DFT results

wurtzite GaN, copper atom occupying a gallium lattice site (Cu$_{Ga}$), charge +1, spin 3/2, about C3v symmetry, nucleus: N with 1 Cu at 1.96 Å and 3 Ga at 1.97 to 1.98 Å, 1.96 Å from the atom with the most spin, mean of 3 alike; r2SCAN on HSE06 geometries (remark: in a test radical the isotropic part was over 25% off the all-electron value); ¹⁴N Fermi contact hyperfine constant 11.3 MHz; nitrogen-14 anisotropic hyperfine parameter (A∥ − a)/2 4.22 MHz
β-Si3N4 (P63/m), P on Si's site next to P on Si's site, charge +1, spin 1/2, about C1 symmetry, nucleus: N with 1 P at 1.69 Å and 2 Si at 1.72 to 1.76 Å, 1.69 Å from the atom with the most spin; HSE06 hybrid DFT (remark: this charge is never the stable one); ¹⁴N Fermi contact hyperfine constant 48.3 MHz; nitrogen-14 anisotropic hyperfine parameter (A∥ − a)/2 4.37 MHz; ¹⁴N NQCC -2.74 MHz; EFG asymmetry parameter η 0.65; net spin within the atom's Voronoi cell 0.099 electrons; net s-electron spin within the atom's projector augmented-wave sphere 0.015 electrons